DFT results

Compound  Symmetry  System  Theory  Remark  γ_surf [J/m2]  measured
(010)-oriented Al1 In1 N3 Sc1 surface  #44  8.9-Å-thick slab  DFT-PBE  doubtful: it includes the strain energy of another functional's geometry  0.76  -
(010)-oriented Si4 Ti1 Zr1 surface  #38  3.6-Å-thick slab  DFT-PBEsol  -  2.24  -
(010)-oriented Hf3 N4 Zr1 surface  #12  8.0-Å-thick slab  DFT-PBEsol  -  3.04  -
(11-20)-oriented w-BN surface  #186  7.7-Å-thick slab  non-SCC DFTB+LJ (tight binding)  -  1.46  -
(0001)-oriented hcp Ag surface  #194  4.7-Å-thick slab  DFT-PBEsol  -  1.01  Ag (Fm-3m): mean surface energy = 1.14 J/m²
(100)-oriented tetragonal ZrO₂ surface  -  9.1-Å-thick slab  WC  doubtful: it includes the strain energy of another functional's geometry  1.51  ZrO2 (tetragonal, P42/nmc): mean surface energy = 0.9 J/m² (nanostructure, surface enthalpy, nanocrystalline samples, area from XRD crystallite size, oxide melt solution calorimetry)
hcp Rh  P63/mmc  (11-20) surface, 6.8 Å film  DFT-PBEsol  doubtful: it includes the strain energy of another functional's geometry  2.79  -
(010)-oriented Al2 N3 Ti1 surface  #59  4.1-Å-thick slab  DFT-PBEsol  -  1.63  -
(100)-oriented Pb1 Pd2 Y2 surface  #127  3.9-Å-thick slab  PET-OMat-S (machine-learned potential)  -  1.10  -
(100)-oriented Co1 Ni2 surface  #12  18.0-Å-thick slab  DFT-PBEsol  -  2.49  -
W3Ge2Si4  Fmm2  (010) surface, 13.8 Å film  DFT-PBE  doubtful: it includes the strain energy of another functional's geometry  1.88  -
(110)-oriented Ga1 In1 surface  #221  7.5-Å-thick slab  DFT (LDA)  doubtful: it includes the strain energy of another functional's geometry  0.50  -
(100)-oriented Ni1 Ru1 Si2 surface  #31  7.5-Å-thick slab  DFT-PBEsol  -  2.28  -
(010)-oriented Fe1 Nb1 O4 surface  #65  10.1-Å-thick slab  SevenNet-0 (machine-learned potential)  not the ground state  0.38  -
TiNbSi4  F222  (110) surface, 4.1 Å film  SevenNet-l3i5 (machine-learned potential)  -  1.57  -
(110)-oriented Hf1 Zn1 Zr1 surface  #107  6.8-Å-thick slab  MACE-MPA-0 (machine-learned potential)  -  1.63  -
(100)-oriented N1 Ti1 Zr1 surface  #31  6.4-Å-thick slab  DFT-PBE  -  2.21  -
(0001)-oriented Mo3 Te3 Tl1 surface  #176  9.2-Å-thick slab  DFT-PBEsol  doubtful: it includes the strain energy of another functional's geometry  0.87  -
(101)-oriented Se1 Si1 Zr1 surface  #129  13.2-Å-thick slab  DFT-r2SCAN  doubtful: it includes the strain energy of another functional's geometry  1.41  -
(100)-oriented Hf1 Si2 Zr1 surface  #14  12.2-Å-thick slab  revPBE  doubtful: it includes the strain energy of another functional's geometry  1.79  -
(111)-oriented Cu3Au-type Pd₃Sn surface  -  13.8-Å-thick slab  SCAN  doubtful: it includes the strain energy of another functional's geometry  1.32  -
(001)-oriented Fe surface  #225  5.5-Å-thick slab  MEAM (force field)  -  2.36  Fe (α (bcc), Im-3m): mean surface energy = 2.2 J/m²
BAlN2  Pmn21  (010) surface, 20.2 Å film  DFT-r2SCAN  doubtful: it includes the strain energy of another functional's geometry  6.13  -
(10-10)-oriented Bi1 In1 surface  #194  7.2-Å-thick slab  PBE+D3(BJ)  doubtful: it includes the strain energy of another functional's geometry  0.43  -